formula & symmetry & system & theory & result \\
\hline
B7N5P2 & R3m, #160 & - & HSE12s & D(E) averaged from about 0.4 eV below to about 0.4 eV above E_F 0.035 states/eV per atom \\
CsCu4S3 & P4/mmm, #123 & Ni_Cu, 1 in 16 & r2SCAN & D(E) averaged from about 0.4 eV below to about 0.4 eV above E_F 0.483 states/eV per atom; DOS spin polarization near E_F -2.58 %; net magnetic moment of the simulation cell (spin only) 1.751 μ_B; maximum local spin moment 1.076 μ_B \\